Computed values

* Rb2K3Cl5 in C2/m, (010) surface, 10.7 Å film: DFT-PBE (remark: doubtful: it includes the strain energy of another functional's geometry) γ_surf 0.16 J m-2
* SnGe₄SeTe₄ in Cm, neutral native Sn interstitial (Snᵢ), supercell of 30 atoms: DFT-HSE06 computed largest gap near E_F 0.302 eV, computed HOMO-LUMO gap 0.302 eV